Simulation summary

hybrid DFT (HSE06) gives an indium dopant on an yttrium site in double perovskite Ba2YSbO6 (space group Fm-3m, #225) (1 of 4 replaced) a substitutional energy of 5.66 eV.

DFT (r2SCAN) gives Sb substituting for P in BaGaP2O8 (space group P-3) (1 in 6) a substitutional energy of 5.49 eV.

DFT (LDA) gives Y substituting for Hf in Co2HfSi2 (space group I4/mmm) (1 in 5) (remark: doubtful: it includes the strain energy of another functional's geometry) a substitutional energy of -0.19 eV.

TM gives S substituting for N (next to 6 Al) in YSc2Al3N6 (space group P-3m1) (1 in 24) (remark: doubtful: it includes the strain energy of another functional's geometry) a substitutional energy of 0.87 eV.

DFT (PBEsol) predicts that Ru substituting for Ti in L12 TiPt3 (space group Pm-3m) (1 in 8) (remark: doubtful) has a substitutional energy of 4.05 eV.

hybrid DFT (HSE06) gives N substituting for O in antiperovskite Ba3SnO (space group Pm-3m) (1 in 8) (remark: doubtful) a substitutional energy of 4.30 eV.

rev-vdW-DF2 gives a tungsten dopant on a scandium site in Sc4Ir7Ge6 (space group Im-3m, #229) (1 of 8 replaced) (remark: doubtful: it includes the strain energy of another functional's geometry) a substitutional energy of 4.12 eV.

DFT (PBEsol) predicts that a chlorine dopant on an oxygen site (next to 4 Ca) in Ca2Ru2O7 (space group I4_1/amd, #141) (1 of 28 replaced) has a substitutional energy of 0.82 eV.

DFT (r2SCAN) gives an antimony dopant on a tellurium site (site 1 of 3) in a sheet of ordered WSe0.5Te1.5 (1 of 18 replaced) (remark: doubtful) a substitutional energy of 1.42 eV.

rVV10 gives an arsenic dopant on a selenium site in NbW3S6Se2 (space group Imm2, #44) (1 of 4 replaced) a substitutional energy of 1.50 eV.

r²SCAN+D3(BJ) predicts that a hafnium dopant on a zirconium site in Mg3Zr2 (space group R-3m, #166) (1 of 14 replaced) has a substitutional energy of 0.00 eV.

vdW-DF3-opt2 gives a barium dopant on a lanthanum site (14-fold site) in LaRhSn2 (space group C2/m, #12) (1 of 8 replaced) (remark: doubtful: it includes the strain energy of another functional's geometry) a substitutional energy of 0.56 eV.

hybrid DFT (HSE06) predicts that Sc substituting for Hf in CaHf2Ir2 (space group I4/mmm) (1 in 10) has a substitutional energy of 0.01 eV.

hybrid DFT (HSE06) predicts that Cd substituting for Sc in Y2ScAg (space group P4/mmm) (1 in 8) has a substitutional energy of -0.86 eV.

DFT (PBEsol) gives Zn substituting for Cu in AgCuF6 (space group R-3) (1 in 4) (remark: doubtful: two programs disagree under PBEsol) a substitutional energy of -1.58 eV.

r²SCAN+rVV10 gives a cobalt dopant on an aluminum site in AgCuAl2S4 (space group I-42m, #121) (1 of 8 replaced) a substitutional energy of 2.31 eV.

DFT (r2SCAN) gives a bismuth dopant on an antimony site in CsNaSb (space group I4/mmm, #139) (1 of 10 replaced) a substitutional energy of 0.20 eV.

GAM predicts that Hf substituting for Sc (14-fold site) in Sc4PtPd2Zn (space group R-3m) (1 in 16) (remark: doubtful: it includes the strain energy of another functional's geometry) has a substitutional energy of 0.49 eV.

DFT (r2SCAN) gives a tin dopant on a germanium site in CoAlGe (space group P4/nmm, #129) (1 of 8 replaced) a substitutional energy of 0.62 eV.

r²SCAN+D3(BJ)-ATM predicts that a titanium dopant on an yttrium site (site 1 of 2) in Y6AsN2S2 (space group C2/m, #12) (1 of 24 replaced) (remark: doubtful: it includes the strain energy of another functional's geometry) has a substitutional energy of 1.72 eV.

r²SCAN+D3(BJ)+SOC predicts that a rubidium dopant on a barium site in double perovskite Ba2MgTeO6 (1 of 8 replaced) has a substitutional energy of 5.20 eV.

hybrid DFT (HSE06) predicts that a magnesium dopant on a molybdenum site in WC-type molybdenum monocarbide (1 of 18 replaced) has a substitutional energy of 4.13 eV.

r²SCAN+D3(BJ) predicts that a tellurium dopant on a selenium site (site 7 of 8) in ordered Hf0.25Zr0.5Ti0.25Se2 (space group P3m1, #156) (1 of 32 replaced) has a substitutional energy of 0.95 eV.

hybrid DFT (HSE06) predicts that an oxygen dopant on a nitrogen site (site 4 of 4) in In2Ga3AlN6 (space group R3, #146) (1 of 12 replaced) (remark: doubtful: it includes the strain energy of another functional's geometry) has a substitutional energy of -1.04 eV.